Compound  Case  Method  Remark  Core-level F 1s binding energy (from the valence band maximum of monoclinic HfO2, calibrated to one measured line) [eV]
m-HfO2(001)/a-SiO2 heterostructure  added F atom (bonded to 2 Hf at 2.06 to 2.08 Å with an angle of 149°; 0.8 Å into the monoclinic HfO2 from the interface) at an O vacancy with added 2 F (charge -2; 0.2 Å into the amorphous SiO2 from the interface) in a stack  PBEsol ΔSCF on HSE06 geometries  atoms' shifts narrowly missed their lab check; one small model of the interface; atoms move off their sites  682.71